First-principles data

a-InGaZnO (In:Ga:Zn = 1:4:1), O atom (bonded to 2 Ga and 2 Zn; 3.79 Å from the defect) at an O vacancy holding two H (charge +2; as one H on metal and a hydroxyl; the missing O was bonded to 3 Ga and 1 Zn; nearest metals Ga at 1.8 Å, Ga at 2.0 Å, Ga at 2.4 Å, Zn at 2.7 Å and Ga at 3.5 Å) / DFT-r2SCAN (remark: such values missed their lab check; a learned potential made the glass) / quadrupole coupling C_Q of ¹⁷O -2.25 MHz / field-gradient asymmetry η 0.77
post-reaction complex for the gas-phase ligand metathesis TiH₂Cl₂ + SiH₄ → TiH₃Cl + SiH₃Cl, spin singlet / ωB97M-V//ωB97X-D3(BJ) (remark: not checked against measurements) / enthalpy at 298 K relative to the separated reactants 88.0 kJ/mol
the reactant complex of the gas-phase protolysis Pt(acac)2 + HN(CH3)2 → Pt(N(CH3)2)(acac) + Hacac, singlet; Hacac: acetylacetone (enol), acac: acetylacetonate / ωB97X-D3(BJ) / H-O distance (bond that the reaction forms) 1.80 Å / H-O Mayer bond order (bond that the reaction forms) 0.13
m-hafnium oxide, Irᵢ, charge +2, spin 1/2, about Ci symmetry, nucleus: Hf with 7 O at 2.04 to 2.26 Å, 3.78 Å from the atom with the most spin, mean of 2 alike / DD-PBE0 on HSE06 geometries / net spin on the atom (in its Voronoi cell) -0.001 electrons
the gas-phase ligand exchange Ta(CH3)3I2 + Al(CH3)3 → Ta(CH3)4I + Al(CH3)2I / ωB97X-D3(BJ) / activation entropy at 298 K and 1 bar (from separated reactants, singlet path) -197.0 J/(mol K) / zero-point contribution to the activation enthalpy (from separated reactants, singlet path) 8.6 kJ/mol
single Re atom on S-deficient freestanding monolayer 1T-PtS₂, with a closest pair of S atoms removed from the top and bottom surfaces, activated state for permeation through the membrane / r²SCAN+rVV10 / distance from the sheet's mid-plane 1.20 Å / Bader charge of Re 0.96 e / Hirshfeld moment of Re 2.51 μB / net spin moment 3 μB / shortest Re-S distance 2.40 Å / shortest Re-Pt distance 2.44 Å
pristine platinum (111) substrate, N atom (in C6H18N3Ti; bonded to 2 C and Ti) of the adsorbed product of the step Ti(NMe2)4 → Ti(NMe2)3* + NMe2*, surface coverage 0.94 nm⁻² / PBEsol ΔSCF on r²SCAN+rVV10 geometries (remark: not checked against measurements; the program warned about the relaxation's electronic state; the product may have lower forms) / core-level N 1s binding-energy shift (relative to N bonded to 2 C and Ti in gaseous Ti(NMe2)4, after adding the adsorbate-free surface's work function) 0.72 eV
a-InGaZnO (In:Ga:Zn = 5:1:6), O atom (bonded to 2 In and 2 Zn; 3.99 Å from the defect) at interstitial H (charge +1; as a hydroxyl; nearest metals Ga at 2.6 Å, In at 2.7 Å, In at 2.8 Å, In at 2.9 Å and Zn at 3.3 Å) / LAK on r²SCAN geometries (remark: such values missed their lab check; a learned potential made the glass) / quadrupole coupling C_Q of ¹⁷O -1.88 MHz